First-principles data

At the rev-vdW-DF2 level, TiVSn2S8 (P2/m) (+1% (001) biaxial strain) shows a total magnetic moment per atom of 0.05 μB/atom. According to LDA, BeZn2SSe2 (Imm2) has a calculated minimum vertical band gap of 1.892 eV. According to r2SCAN+rVV10, C14H12Ag2F6N4O4 (P-1) has an orientationally averaged effective hole mass (harmonic average) of 2.833 m_e. At the rev-vdW-DF2 level, W3Se2Te4 (P-6m2) (+1% (0001) biaxial strain) shows an energy relative to the unstrained structure of 2.493 meV atom⁻¹ and an average of the two in-plane principal stresses (tension taken as positive) of 1.643 GPa. At the r²SCAN level, UCu2P2O10 (C2/m) (+3% (010) biaxial strain) shows an atomic volume of 13.6 A^3/atom. At the GGA-PBEsol level, ordered In0.5Al0.5BN2 (P3m1) shows an orientationally averaged effective hole mass (harmonic average) of 0.609 m_e, a modulus of rigidity (Hill average) of 82.52 GPa, a Hill-averaged Young's modulus of 220.0 GPa, a C11 of 295.4 GPa and a C12 of 182.2 GPa. According to SOGGA, ordered Sn0.375Ge0.3125Si0.3125 (P3m1) has an E_f of 0.11 eV per atom. According to SevenNet-0 (machine-learned potential), MnRh2Pd6 (C2/m) (remark: not the ground state) has a modulus of rigidity (Hill average) of 46.46 GPa, a Hill-averaged Young's modulus of 126.7 GPa, a Poisson's ratio (Voigt–Reuss–Hill average) of 0.364, a longitudinal acoustic velocity (polycrystalline average) of 4.424 km/s, a transverse elastic wave velocity in the polycrystal of 2.047 km/s and a θ_D from elastic constants of 278.6 K. According to EAM (force field), Fe2PtNi9 (Cmmm) has an atomic volume of 11.1 A^3/atom. At the RPA@r2SCAN level, GeGaSbSe (P3m1) shows an E_f of -0.27 eV per atom. According to r²SCAN, Cd6Co (R-3) (remark: doubtful: the cell isn't fully relaxed) has a lowest optical phonon frequency at Γ (imaginary shown as negative) of -161.4 cm^-1. At the LAK level, Sr4PbSe5 (I4/mmm) shows an orientationally averaged effective hole mass (harmonic average) of 0.270 m_e. At the AM05 level, WAs (P6_3/mmc) shows a density of electronic states g(E) within roughly 0.2 eV on either side of the Fermi level of 0.704 states/eV per atom. According to GGA-PBEsol, Cr4TlGa (P4/nmm) (remark: doubtful) has a density of electronic states g(E) within roughly 0.4 eV on either side of the Fermi level of 0.823 states/eV per atom, a spin polarization P close to the Fermi level of 1.09 % and a max. atomic spin moment m_s of 0.805 Bohr magnetons. According to BEEF-vdW, BeCu2SiSe4 (Amm2) has a density of electronic states g(E) within roughly 0.4 eV on either side of the Fermi level of 0.244 states/eV per atom and an energy relative to the I-42m ordering of 35.75 meV atom⁻¹. At the rSCAN level, bcc V (+2.25% uniaxial deformation along [111], cell otherwise fixed) shows a density of electronic states g(E) within roughly 0.2 eV on either side of the Fermi level of 1.705 states/eV per atom and a mean Fermi velocity ⟨v_F⟩ of 4.021 10⁵ m/s.